| formula | symmetry | method | HSE06 electronic dielectric constant |
|---|---|---|---|
| PbCd(CO₃)₂ | R3̄ | HSE06, on the structure from r2SCAN | 3.27 |